Calculated properties

compound, symmetry, system, method, remark, average Fermi velocity [×10⁵ m/s]
LiC6, P6/mmm, r2SCAN structure, HSE06 hybrid DFT, -, 9.96
LiGe, No. 88, cell and coordinates from the r²SCAN meta-GGA, r²SCAN+SOC, "its Fermi surface is small, so slight doping could change this greatly", 4.25
LaMgRh, No. 62, "after r2SCAN structural relaxation, unit cell with b < a < c", LAK, -, 3.58
LaIr2Si2, No. 139, cell and coordinates from the r²SCAN meta-GGA, r²SCAN+SOC, -, 6.29
C15 Al2Ca, No. 227, cell and coordinates from the r²SCAN meta-GGA, r2SCAN meta-GGA, -, 8.63
Ta4AlC3, No. 194, cell and coordinates from the r²SCAN meta-GGA, r2SCAN meta-GGA, -, 4.43
NbPd2, Immm, "r2SCAN structure, axes a < b < c", r²SCAN+SOC, -, 6.16
Nb2SnC MAX phase, -, cell and coordinates from the r²SCAN meta-GGA, r²SCAN+SOC, -, 7.07
Li2CdGe, No. 225, cell and coordinates from the r²SCAN meta-GGA, LAK, the lattice has imaginary phonons at 295 K in one or more functionals, 9.84
Zr5Sb4, No. 193, cell and coordinates from the r²SCAN meta-GGA, GGA-PBEsol, -, 3.55
SrMg, No. 221, cell and coordinates from the r²SCAN meta-GGA, LAK, -, 6.75
L10 PtZn, No. 123, cell and coordinates from the r²SCAN meta-GGA, HSE06 hybrid DFT, -, 14.4